Crystal	Symmetry	Case	Method	WGP extinction ratio at λ = 300 nm [dB]	Wire grid polariser transmission at 300 nm [%]
PrRe2Al2C	P4/mmm	gap: HSE06, wavelength: 300, period: 100, width: 30, height: 150	Meep, on r2SCAN	28.1	55